| Crystal | Space group | Theory | Bulk modulus [GPa] |
|---|---|---|---|
| Ga4Re24Ti | No. 217 | r2SCAN meta-GGA | 321 |
| Cl38FHK8PbSn7Sr8 | No. 1 | r2SCAN meta-GGA | 24 |
| N12Nb2Re5W | No. 150 | r2SCAN meta-GGA | 252 |
| Ru3Si3Y2 | No. 129 | r2SCAN meta-GGA | 135 |
| Mn8VSi15O40 | P-1 | r2SCAN+U | 151 |
| Ba3GeO5 | I4/mcm | r2SCAN meta-GGA | 78 |
| C2Ga2Ta3 | No. 194 | r2SCAN meta-GGA | 196 |
| AgBa2O6Re | No. 225 | r2SCAN meta-GGA | 104 |
| Ir8Lu5Sc5Si20 | No. 38 | r2SCAN meta-GGA | 150 |
| AcFeMnO12Sr3Ti2 | No. 141 | r2SCAN meta-GGA | 181 |
| Co3Pt | No. 51 | r2SCAN meta-GGA | 211 |
| Bi3Nb11O36RhW | No. 1 | r2SCAN meta-GGA | 78 |